Calculated properties

Task: estimate the r²SCAN result for AgMgInSe3 (space group Cm).
Answer: magnetic moment per atom 0.00 Bohr magnetons per atom

Q: What does PBEsol give for La3ZnN (space group Pnma)?
A: The smallest principal value of the phonon-limited resistivity tensor at 300 K is 149.17 μΩ cm, the ratio of the largest to the smallest principal resistivity is 1.34, the Ziman resistivity ρe-ph at T = 77 K is 36.88 μΩ cm, the temperature coefficient of resistivity (TCR) due to electron-phonon scattering at 300 K is 0.349 % per K, the Drude relaxation time at 300 K is 7.7 fs and the DFT-PBEsol intraband plasma frequency is 1.90 eV.

Q: What does r²SCAN give for Mg6Ge2Si (space group Immm)?
A: The rigidity modulus is 50 GPa and the Young's modulus is 116 GPa.

Task: estimate the a thermal average over PBEsol's bands (fitted to HSE06's) result for SrNd2O4 (space group Fd-3m).
Answer: electron conductivity effective mass (HSE06) 0.466 m_e

Q: What does G0W0 from r2SCAN give for LaCu2In2 (space group C2/m) (start: r²SCAN)?
A: The G_0W_0(r²SCAN) QP spectral weight Z at the Fermi energy is 0.72, the G0W0/r2SCAN relative band narrowing at EF is -7 % and the width of the occupied bands in r²SCAN-based single-shot GW is 9.14 eV.

Task: estimate the Boltzmann equation in r2SCAN+U result for MnZrO3 (space group R-3) (temperature: 300).
Answer: mean fractional linewidth ⟨Γ/ω⟩ at T = 300 K from the r2SCAN+U phonon Boltzmann equation 2.71 % and proportion of κ_lat due to intermode phonon tunnelling at 300 K (Boltzmann transport, r²SCAN+U) 6.14 %

Task: estimate the r²SCAN result for ordered Cd0.75Zn0.25S (space group P-43m).
Answer: lattice contribution to the thermal conductivity along a at 300 K (Boltzmann transport, r2SCAN functional) 10.66 W/mK, component of the lattice thermal conductivity tensor along b at 300 K (DFT-r2SCAN, BTE) 10.66 W/mK, phonon thermal conductivity along the c axis at 300 K from r2SCAN Boltzmann transport calculations 10.66 W/mK, thermal-conductivity-weighted median phonon mean free path at 300 K from r2SCAN BTE calculations 138.9 nm, average LTC at 300 K excluding isotope scattering, from r2SCAN Boltzmann transport calculations 11.17 W/mK and 4-phonon to total scattering rate ratio for heat-carrying modes (phonon BTE, r2SCAN, 300 K) 27.7 %

Q: What does r2SCANh give for LuVO3 perovskite?
A: The theoretical density is 8.37 g cm⁻³ and the formation energy ΔEcp relative to the most competing phases is -25 meV/atom.

Q: What does r2SCAN+rVV10 give for Li2Ta4O11 (space group R-3c)?
A: The rigidity modulus is 59 GPa and the Young's modulus is 158 GPa.

Q: What does perturbation theory (r2SCAN) give for SnGeO3 (space group R-3)?
A: The optical dielectric constant (AMSET input) is 4.4.

Task: estimate the r²SCAN result for SrB6 (space group Pm-3m).
Answer: theoretical density 3.44 g cm⁻³, formation energy ΔEcp relative to the most competing phases -254 meV/atom, cohesive energy 6.09 eV per atom and D(EF) 0.01 per eV per atom
When SrB6 (Pm-3m) is measured, the density is 3.42 g/cm³ (X-ray density).

Q: What does HSE06 give for Ga5As3Te3 (space group Pmm2)?
A: The theoretical smallest direct gap is 0.36 eV.

Q: What does HSE06 give for Hg2BeTe3 (space group Cmc21)?
A: The theoretical band gap is 1.19 eV.

Q: What does r2SCAN+U give for SrNi4O8 (space group R-3m)?
A: The theoretical density is 4.50 g cm⁻³ and the formation energy ΔEcp relative to the most competing phases is 38 meV/atom.

Q: What does phonons at Γ and the response to a field (r2SCAN) give for Cu2InGaO4 (space group P-3m1)?
A: The DC dielectric constant specified in the AMSET settings is 9.5 and the polar phonon effective energy ħω_eff is 62 meV.

Task: estimate the r²SCAN result for WGeAs (space group C2/m).
Answer: theoretical density 10.87 g cm⁻³, formation energy ΔEcp relative to the most competing phases 48 meV/atom, cohesive energy 4.91 eV per atom and D(EF) 0.11 per eV per atom